DFT results

## Ti2CuAl3 in Cmmm
EAM (force field) results
remark: doubtful: it relaxed to a cell whose proportions differ from the given one's by over 8%; without LO-TO splitting
ω<sub>max</sub>(Γ): 298 cm^-1